Simulation summary

| crystal | space group | functional | electron effective mass along b [m0] | me* (9° from a*) [m0] | effective electron mass at 9° to the c direction [m0] |
|---|---|---|---|---|---|
| Eu(SCN)2 (europium(II) thiocyanate) | C2/c | r²SCAN | 1.2 | 2.1 | 4.7 |